First-principles data

scalar-relativistic r2SCAN predicts that a neutral B atom interacting with a neutral Mo atom in vacuum (lowest-energy state found, separate α and β spatial orbitals) has a net number of unpaired electrons at 0.125 Å of 1, a net number of unpaired electrons at 0.15 Å of 1, a net number of unpaired electrons at 0.2 Å of 1, a net number of unpaired electrons at 0.25 Å of 1, a net number of unpaired electrons at 0.3 Å of 1 and a net number of unpaired electrons at 0.35 Å of 1.
r2SCAN+rVV10//rev-vdW-DF2 predicts that *N$_{2}$H$_{4}$ + *Cl → *NH$_{2}$NH + *HCl on Cu(111) (remark: not checked against measurements) has a ΔE$_{rxn}$ (species adsorbed separately) of 1.31 eV.
r2SCAN-D4//ωB97X-D3(BJ) predicts that the HfCl$_{3}$ + OH dissociation channel of the isolated HfCl$_{3}$(OH) molecule (remark: not checked against measurements) has a bond dissociation energy (BDE) at 0 K of 5.67 eV.
CCSD(T)//ωB97X-D3(BJ) predicts that the gas-phase dissociative ionization e⁻ + Te(NMe2)(OH) → Te(OH) + NMe2⁺ + 2 e⁻ (remark: not checked against measurements; a ground state's spin is unsure; the ion is taken intact, though it has a lower isomer) has a reaction threshold energy from thermochemistry at 0 K of 10.99 eV.